DFT results

With r2SCAN, we obtain for an aluminum interstitial in ordered ZnSe0.25S0.75 (No. 215) (an ordered alloy) (remark: the guest may have taken a host atom's site) a Bader charge of the Al atom in charge state +1 of 2.26 e.